Within r2SCAN ΔSCF, an In atom (with a share of the trapped electrons; neighbours O at 2.12, 2.12, 2.16 and 2.50 Å; nearest metal Zn at 2.69 Å; 1.7 Å from the defect) at an O vacancy holding one H (charge -1; as H on metal; the missing O was bonded to 2 In and 2 Zn; nearest metals In at 1.7 Å, Zn at 1.8 Å, In at 2.1 Å, Zn at 2.3 Å and Ga at 3.4 Å) in low-density amorphous structure of InGaZnO$_4$ at 5.24 grams per cubic centimetre (remark: not checked against measurements; a learned potential made the glass; it may ionize in a larger cell; metals trap two of the electrons, and in HSE06 such forms are almost never as stable as charge +1; without the cell's charged background, about 0.2 eV higher per unit of positive charge) is found to have an E$_B$(In 3d) − ⟨E$_B$(In 3d, defect-free film)⟩ of -0.75 eV.
The etch step (*O)2Si(OH)2 + H2O(g) + H2O(g) → (*O)Si(OH)3 + *OH + H2O(g) (H2O breaking the Si-O back bond, with a second H2O as the proton's relay) on a-SiO$_2$, surface OH number density = 4.1 per nm² (at one SiO₄ unit with initial-state Si–O distances of 1.60, 1.63, 1.64 and 1.64 Å, lateral cell area 1.45 nm²) was studied in r2SCAN+rVV10 (remark: one patch of a glass that a learned potential made; one site of one small amorphous model; the surface is metastable, as it has a lower form), where its Si-O separation at the saddle point (bond formed in the reaction) equals 1.72 angstrom, its O-H distance at the transition state (a bond that the reaction forms, shorter of two) equals 1.08 Å, its O-H distance at the transition state (a bond that the reaction forms, longer of two) equals 1.53 Å, its O–H distance at the saddle point, shorter of two bonds broken by the reaction equals 1.03 angstrom, its r‡(O-H), longer of two cleaved bonds equals 1.39 angstrom and its silicon-oxygen distance in the transition-state geometry, for the bond that breaks equals 1.91 angstrom.